{"compound": "trigonal Ag1 O2 Sc1", "space_group": "P3m1", "method": "hybrid DFT (HSE06)", "calculated smallest direct gap [eV]": 3.363}